{"compound": "Mn2Ir3Ge", "space_group": "P-3m1", "system": "at 6 GPa", "method": "r²SCAN", "elastic modulus C33 [GPa]": 468.2, "elastic modulus C44 [GPa]": 97.01, "largest local magnetic moment (spin contribution) [μB]": 3.809, "Hill-averaged Poisson ratio": 0.321, "speed of sound (longitudinal, polycrystalline) [km/s]": 5.219, "aggregate shear-wave velocity V_S [km/s]": 2.681}